Computed values

- YHf2Rh3 (space group P4/mmm), (101) surface, 9.2 Å film: r²SCAN density of electronic states g(E) within roughly 0.2 eV on either side of the Fermi level 0.700 states/eV per atom
- CuZn2Al (space group Pmmn): LDA density of electronic states g(E) within roughly 0.2 eV on either side of the Fermi level 0.202 states/eV per atom
- ZnZr3O (110) surface (space group Cmcm), 9.7 Å thick film: PBEsol density of electronic states g(E) within roughly 0.2 eV on either side of the Fermi level 0.974 states/eV per atom
- NbRb2F2Br4 (110) surface (space group C2/m), 5.9 Å thick film: v2-sregTM (remark: doubtful: a missing or small moment may come from starting with too little spin, or none) density of electronic states g(E) within roughly 0.2 eV on either side of the Fermi level 0.583 states/eV per atom
- Cu2LaP2, slab cut parallel to the (10-11) plane, thickness ≈ 12 Å, indices referred to the ordered cell, Gd substituted for the outermost La: r²SCAN density of electronic states g(E) within roughly 0.2 eV on either side of the Fermi level 0.532 states/eV per atom, spin polarization ratio near the Fermi energy -1.89 %, maximum spin magnetic moment on a single atom 6.809 μ_B
- Mo2WNb3 (001) surface (space group Imma), 13.6 Å thick film: HSE06 density of electronic states g(E) within roughly 0.2 eV on either side of the Fermi level 0.715 states/eV per atom
- sodium titanium disulfide, slab cut parallel to the (11-20) plane, thickness ≈ 10 Å: TM density of electronic states g(E) within roughly 0.2 eV on either side of the Fermi level 0.430 states/eV per atom
- ZnAu5Sr (100) surface (space group I-4m2), 7.1 Å thick film: HSE06 (remark: doubtful) density of electronic states g(E) within roughly 0.2 eV on either side of the Fermi level 0.201 states/eV per atom